r2SCAN+rVV10 gives a surface Hf atom (bonded to 6 O; 0.9 Å below the adsorbate-free surface's top heavy atom) beside reacted HCl (split into Cl (on Hf) and H (on O)) on bare monoclinic HfO2(001) (coverage 0.95 per nm²) (remark: the surface is metastable, as it has a lower form; other products may be lower) a shortest bond length Hf-O of 2.04 Å and a longest bond length Hf-O of 2.24 Å.